DFT results

HISS gives a Si dangling bond (backed by two Si and one O) with Sb in place of the Si near the interface of HfO2 on Si(001) (0.5 Å into the Si from interface 1, the upper (001) face of Si against HfO2) (remark: one site in one model; not checked against measurements) a passivation reaction energy (negative if exothermic) exchanging atoms with rhombohedral Sb and Si (Fermi level at mid-gap of Si) of -0.16 eV.